reaction Al(SiH$_3$)(g) + e⁻ → Al⁺(g) + SiH$_3$(g) + 2e⁻ by B2GP-PLYP-D3(BJ)//ωB97X-D3(BJ) (remark: not checked against measurements) → thermochemical threshold energy at 0 K 8.26 eV
the gas-phase ion-pair formation e⁻ + Ru(tBu-dad) → Ru⁺ + tBu-dad⁻ + e⁻, tBu-dad: 1,4-di-tert-butyl-1,4-diazabutadiene by r2SCAN-D4//ωB97X-D3(BJ) (remark: not checked against measurements; a ground state's spin is unsure; an atom's spin-orbit lowering may be too small) → thermochemical threshold energy at 0 K 9.85 eV
dissociative electron ionisation of an isolated Si(SiH$_3$)Cl$_2$ molecule into Si(SiH$_3$)Cl⁺, atomic chlorine and 2 outgoing electrons by B2GP-PLYP-D3(BJ)//ωB97X-D3(BJ) (remark: not checked against measurements) → thermochemical threshold energy at 0 K 11.62 eV
the gas-phase dissociative ionization e⁻ + GaMe3(NCMe) → GaMe3 + MeCN⁺ + 2 e⁻, NCMe: acetonitrile by r2SCAN-D4//ωB97X-D3(BJ) (remark: not checked against measurements) → thermochemical threshold energy at 0 K 12.14 eV
gas-phase ion-pair formation e⁻ + SnMe(OH)3 → Sn(OH)3⁻ + CH3⁺ + e⁻ by B2GP-PLYP-D3(BJ)//ωB97X-D3(BJ) (remark: not checked against measurements) → thermochemical threshold energy at 0 K 9.64 eV
process e⁻ + Ge(OH) → Ge⁻ + OH (DEA, gas phase) by B2GP-PLYP-D3(BJ)//ωB97X-D3(BJ) (remark: not checked against measurements) → thermochemical threshold energy at 0 K 3.07 eV
dissociative electron ionisation of an isolated PtOBr$_2$ molecule into PtOBr⁺, atomic bromine and 2 outgoing electrons by PBE0-D3(BJ)//ωB97X-D3(BJ) (remark: not checked against measurements; a ground state's spin is unsure) → thermochemical threshold energy at 0 K 11.97 eV
the gas-phase dissociative ionization e⁻ + TaCl(OH) → Ta(OH) + Cl⁺ + 2 e⁻ by B2GP-PLYP-D3(BJ)//ωB97X-D3(BJ) (remark: not checked against measurements; a ground state's spin is unsure; spin-contaminated) → thermochemical threshold energy at 0 K 18.14 eV
gas-phase dissociative ionization e⁻ + Hhfac → CF3C(OH)CC(O)CF3⁺ (rearranged) + H + 2 e⁻, parent molecule: hexafluoroacetylacetone (enol) by ωB97M-V//ωB97X-D3(BJ) → thermochemical threshold energy at 0 K 14.50 eV
gas-phase dissociative electron attachment e⁻ + CH2FCH=CH2 → C2H3 + CH2F⁻, parent molecule: 3-fluoropropene by r2SCAN-D4//ωB97X-D3(BJ) (remark: not checked against measurements) → thermochemical threshold energy at 0 K 3.99 eV
gas-phase EI fragmentation pathway IrO(OH)$_2$ + e⁻ → Ir(OH)$_2$ + O⁺ + 2e⁻ by CCSD(T)//ωB97X-D3(BJ) (remark: not checked against measurements; includes a large, rough spin-orbit shift; a ground state's spin is unsure) → thermochemical threshold energy at 0 K 18.30 eV
gas-phase dissociative electron attachment e⁻ + FeCpH → FeCp + H⁻ by B2GP-PLYP-D3(BJ)//ωB97X-D3(BJ) (remark: not checked against measurements; a ground state's spin is unsure) → thermochemical threshold energy at 0 K 2.54 eV
the gas-phase dissociative electron attachment e⁻ + SnMe2Br2 → SnMeBr2⁻ + CH3 by ωB97M-V//ωB97X-D3(BJ) (remark: not checked against measurements) → thermochemical threshold energy at 0 K -0.31 eV
gas-phase DEA reaction RuCl3Br + e⁻ → RuCl2Br + Cl⁻ by CCSD(T)//ωB97X-D3(BJ) (remark: not checked against measurements; some of this molecule's thresholds have a large triples correction; a ground state's spin is unsure) → thermochemical threshold energy at 0 K -1.13 eV
gas-phase DI process e⁻ + SiCl$_2$(AsH$_3$) → 2e⁻ + SiCl$_2$⁺ + AsH$_3$ by r2SCAN-D4//ωB97X-D3(BJ) (remark: not checked against measurements) → thermochemical threshold energy at 0 K 9.59 eV
gas-phase EI fragmentation pathway TaCl$_4$(NH$_2$) + e⁻ → TaCl$_3$(NH$_2$) + Cl⁺ + 2e⁻ by B2GP-PLYP-D3(BJ)//ωB97X-D3(BJ) (remark: not checked against measurements) → thermochemical threshold energy at 0 K 16.90 eV
dissociative electron ionisation of an isolated CF$_3$CN molecule into CF$_2$CN⁺, atomic fluorine and 2 outgoing electrons, parent molecule: trifluoroacetonitrile by CCSD(T)//ωB97X-D3(BJ) → thermochemical threshold energy at 0 K 14.54 eV
the gas-phase dissociative electron attachment e⁻ + Nb(NEt2)2 → Nb(NEt2) + NEt2⁻ by r2SCAN-D4//ωB97X-D3(BJ) (remark: not checked against measurements) → thermochemical threshold energy at 0 K 2.86 eV
gas-phase dissociative electron attachment e⁻ + BCl2(NMe2) → BCl2⁻ + NMe2 by B2GP-PLYP-D3(BJ)//ωB97X-D3(BJ) (remark: not checked against measurements) → thermochemical threshold energy at 0 K 4.12 eV
gas-phase dissociative electron attachment e⁻ + InH3(SMe2) → InH2(SMe2) + H⁻ by r2SCAN-D4//ωB97X-D3(BJ) (remark: not checked against measurements) → thermochemical threshold energy at 0 K 2.33 eV
gas-phase dissociative ionization e⁻ + Ga(NMe2)3 → Ga(NMe2)2⁺ + NMe2 + 2 e⁻ by ωB97M-V//ωB97X-D3(BJ) (remark: not checked against measurements) → thermochemical threshold energy at 0 K 9.37 eV
O⁻ production by DEA to gas-phase GeOBr$_2$ with GeBr$_2$ as the neutral fragment by ωB97M-V//ωB97X-D3(BJ) (remark: not checked against measurements; unsure, as CCSD(T) disagrees) → thermochemical threshold energy at 0 K 1.77 eV
dissociative electron ionisation of an isolated PBr$_3$ molecule into PBr$_2$⁺, atomic bromine and 2 outgoing electrons by B2GP-PLYP-D3(BJ)//ωB97X-D3(BJ) (remark: not checked against measurements) → thermochemical threshold energy at 0 K 10.92 eV
gas-phase dissociative electron attachment e⁻ + ZnMe(SMe) → ZnMe⁻ + SMe by r2SCAN-D4//ωB97X-D3(BJ) (remark: not checked against measurements) → thermochemical threshold energy at 0 K 2.57 eV
I-loss channel forming CH$_2$⁻ in DEA to gaseous CH$_2$I by ωB97M-V//ωB97X-D3(BJ) (remark: not checked against measurements) → thermochemical threshold energy at 0 K 2.08 eV
gas-phase dissociative ionization e⁻ + RhCp(thf) → Rh(thf)⁺ + Cp + 2 e⁻, thf: tetrahydrofuran by B2GP-PLYP-D3(BJ)//ωB97X-D3(BJ) (remark: not checked against measurements) → thermochemical threshold energy at 0 K 9.34 eV
the gas-phase ion-pair formation e⁻ + CuCp(C2Me2) → CuCp⁻ + MeC≡CMe⁺ + e⁻, C2Me2: 2-butyne by B2GP-PLYP-D3(BJ)//ωB97X-D3(BJ) (remark: not checked against measurements; a structure keeps a stray imaginary mode) → thermochemical threshold energy at 0 K 10.39 eV
gas-phase dissociative ionization e⁻ + AlMe2(StBu) → AlMe(StBu) + CH3⁺ + 2 e⁻ by PBE0-D3(BJ)//ωB97X-D3(BJ) (remark: not checked against measurements) → thermochemical threshold energy at 0 K 13.30 eV
gas-phase dissociative electron attachment e⁻ + TMDSO → CH3SiHOSiH(CH3)2 + CH3⁻, parent molecule: 1,1,3,3-tetramethyldisiloxane by PBE0-D3(BJ)//ωB97X-D3(BJ) (remark: not checked against measurements) → thermochemical threshold energy at 0 K 3.89 eV
the gas-phase dissociative electron attachment e⁻ + GaClI2 → GaI2⁻ + Cl by CCSD(T)//ωB97X-D3(BJ) (remark: not checked against measurements) → thermochemical threshold energy at 0 K 0.81 eV
H-loss channel forming CFClBr⁻ in DEA to gaseous CHFClBr by r2SCAN-D4//ωB97X-D3(BJ) (remark: not checked against measurements) → thermochemical threshold energy at 0 K 1.74 eV
gas-phase dissociative electron attachment e⁻ + AuMe(CO) → AuMe⁻ + CO by PBE0-D3(BJ)//ωB97X-D3(BJ) (remark: not checked against measurements) → thermochemical threshold energy at 0 K 0.97 eV